We ran r²SCAN on the ZrIrAu(010) surface [Cmcm] and found that its electron work function is 4.81 eV.
When the Cu₄In₃Ga₅(301) surface [P4/mbm] is calculated with PBEsol, the electron work function is 4.13 eV.
We ran r²SCAN on the Ca₂Zr₄Ru₃O₂(001) surface [I4/mmm] and found that its electron work function is 3.52 eV.
We ran r²SCAN on the Hf₃TaWSi₃N(101̄1) surface [P3̄1m] and found that its electron work function is 3.79 eV.
When the full-Heusler Ru₂VGe(331) surface is calculated with r²SCAN, the electron work function is 4.30 eV.
In experiments on Cu3Ge (Pmmn), the work function is 4.47 eV (epitaxial film on sapphire, average value, Kelvin probe force microscopy). We ran r²SCAN on the orthorhombic Cu₃Ge(201) surface and found that its electron work function is 4.60 eV.
We ran r²SCAN on the Ti₄GeSi₃(100) surface [P2₁/m] and found that its electron work function is 3.94 eV.
When the Y₃Pd₂(101̄0) surface [R3̄] is calculated with r²SCAN, the electron work function is 3.28 eV.
When the VCr₂(100) surface [I4/mmm] is calculated with r²SCAN, the electron work function is 3.59 eV.
When the (010) surface of Nd2Ni2In [Cmmm] (no spin) is calculated with r²SCAN, the electron work function is 4.13 eV.
When the Co₂TiGa(331) surface [Fm3̄m] is calculated with r²SCAN, the electron work function is 4.00 eV.
When the KTh₂Te₂Se(011̄2) surface [P3̄m1] is calculated with PBEsol, the electron work function is 2.83 eV.